formula  system  theory  remark  ε(0/-1) − E_VBM at ΔV/V = -1.5% (hydrostatic) [eV]  ε(0/-1) − E_VBM at ΔV/V = +1.5% (hydrostatic) [eV]  CTL (0/-1) referenced to the valence band edge, +2% in-plane biaxial strain on (001) [eV]  (0/-1) charge transition level above the VBM at -1% strain under uniaxial stress along [100], most favorable defect orientation [eV]  (0/-1) charge transition level above the VBM at +1% strain under uniaxial stress along [100], most favorable defect orientation [eV]
hafnon (hafnium orthosilicate)  nearest-neighbor F_O–Si_Hf pair, lowest-energy configuration for each charge state  hybrid DFT (HSE06)  the supercell may bias an open shell's anisotropy; not checked against measurements  5.224  4.943  4.964  5.185  5.050